Ag2GeSiS4 (Pmn21), (110) surface, 10.3 Å film by r2SCAN -> electron affinity χ 3.44 eV
potassium manganate(VII) (Pnma), (001) face, 7.4 Å slab by HISS -> electron affinity χ 5.26 eV
Li2ReBr6 (P-31m), sheet, 2 layers by LDA (remark: not the ground state) -> electron affinity χ 5.68 eV
ordered Si0.5Ge0.5O2(010) slab (Cmmm), 12.3 Å slab by PBEsol -> electron affinity χ 5.49 eV
Ba2 Mg1 O6 Se1(110) slab (Fm-3m), 8.4 Å slab by PBEsol -> electron affinity χ 4.60 eV
CsTlCu2Cl4 (I222), (010) surface, 7.9 Å film by LDA -> electron affinity χ 2.70 eV
Be1 Se1 Te2 Zn2(11-20) slab (P3m1), 8.2 Å slab by HSE06 -> electron affinity χ 3.10 eV
Pb1 S2 Se1 Sn2(110) slab (Cmc21), 17.0 Å slab by HSE06 (remark: doubtful: the cells may differ in a second way, such as a distortion that only some of them made, so their differences needn't come from the stated change) -> electron affinity χ 3.33 eV
Br2 Cl4 Rb2 V1(100) slab (I4/mmm), 10.6 Å slab by r2SCAN -> electron affinity χ 5.90 eV
InGaSb2 (I-42d), (110) surface, 8.9 Å film by HSE03 -> electron affinity χ 3.74 eV
rubidium silver bismuth chloride(100) slab (I4/m), 11.0 Å slab by HISS -> electron affinity χ 3.51 eV
orthorhombic vanadia(100) slab (Pmmn), 7.1 Å slab by vdW-DF3-opt2 -> electron affinity χ 5.85 eV; vs experimental value: V2O5 (Pmmn): electron affinity = 6.46 eV
LiBaAlF6 (P312), (11-20) surface, 7.7 Å film by PBEsol -> electron affinity χ 1.73 eV
ordered In0.25Al0.75P0.5Sb0.5(11-20) slab (R3m), 6.3 Å slab by PBEsol -> electron affinity χ 4.94 eV
MgRuO4 (P2/c), (001) surface, 10.1 Å film by HSE03 (remark: doubtful) -> electron affinity χ 6.22 eV
Ag2Se (Pnma), (010) surface, 9.6 Å film by HSE06 -> electron affinity χ 4.31 eV